DFT results

| Formula | Case | Functional | Bader charge of Hf [e] | Hirshfeld moment of Hf [μB] | Net spin moment [μB] | Shortest Hf-Se distance [Å] | Shortest Hf-Hf distance [Å] |
|---|---|---|---|---|---|---|---|
| one Hf atom on free-standing pristine monolayer 1T-HfSe2 | where it lands | r2SCAN+rVV10 | 1.33 | 0.31 | 2 | 2.49 | 3.19 |